Compound	Symmetry	Case	Functional	Heat of solution of Cu [eV]	Heat of solution of Cu at saturation [eV]	Change of volume by one atom of Cu [Å³]	Excess of the heat at saturation over that from the element [eV]
W3B4	P-4m2	dilute Cu solute	DFT (r2SCAN)	0.62	0.62	-2.6	0.00
TaW3	Immm	dilute Cu solute	DFT (r2SCAN)	1.89	1.89	-2.3	0.00
W2HfC3	#194	Cu as a dilute alloying solute	DFT (r2SCAN)	3.01	3.01	-3.6	0.00
L21 Co2ScSi	-	Cu as a dilute alloying solute	DFT (r2SCAN)	0.61	0.70	0.1	0.09
TiZr2Hf2C3N2	#12	Cu as a dilute alloying solute	DFT-PBEsol	2.36	2.36	8.3	0.00
Co4W4B3C	#6	Cu as a dilute alloying solute	DFT (r2SCAN)	1.05	1.05	8.4	0.00
WTa2Si	#133	Cu as a dilute alloying solute	DFT (r2SCAN)	1.11	1.11	-0.2	0.00
Ti8C2N5	#71	Cu as a dilute alloying solute	DFT-PBEsol	3.34	3.34	-0.2	0.00
WTa2C3	#186	Cu as a dilute alloying solute	DFT (r2SCAN)	2.99	2.99	-1.7	0.00
Zr3Nb8C7	P-3m1	dilute Cu solute	DFT (r2SCAN)	2.79	2.83	-2.9	0.04
V4Si2C	#55	Cu as a dilute alloying solute	DFT (r2SCAN)	0.92	0.95	-0.2	0.03
HfN	P63/mmc	dilute Cu solute	DFT (r2SCAN)	1.79	1.79	-0.7	0.00
Ti9N7	P-1	dilute Cu solute	DFT (r2SCAN)	2.73	2.76	0.4	0.02
Co8Fe3Ti2Si3	#123	Cu as a dilute alloying solute	DFT (r2SCAN)	-0.01	-0.01	-3.8	0.00
Os3Ru	#194	Cu as a dilute alloying solute	DFT (r2SCAN)	1.21	1.21	-1.4	0.00
Ti2AlC MAX phase	P63/mmc	dilute Cu solute	DFT (r2SCAN)	0.69	1.04	-2.9	0.35
TaTi3C3N	#221	Cu as a dilute alloying solute	DFT (r2SCAN)	2.45	2.45	9.5	0.00
zirconium digermanide	#63	Cu as a dilute alloying solute	DFT (r2SCAN)	0.05	0.24	-5.9	0.19
TaW2Mo	Pmma	dilute Cu solute	DFT (r2SCAN)	1.66	1.66	-2.3	0.00
Ti4HfC4N	#166	Cu as a dilute alloying solute	DFT (r2SCAN)	1.93	1.93	10.3	0.00
W2TaScC4	#59	Cu as a dilute alloying solute	DFT (r2SCAN)	3.48	3.48	9.1	0.00
CoUC2	#129	Cu as a dilute alloying solute	DFT (r2SCAN)	0.79	0.79	3.4	0.00
Zr3C2	#70	Cu as a dilute alloying solute	DFT (r2SCAN)	2.05	2.42	10.3	0.37
Ta3C2	#166	Cu as a dilute alloying solute	DFT (r2SCAN)	2.43	2.43	-1.6	0.00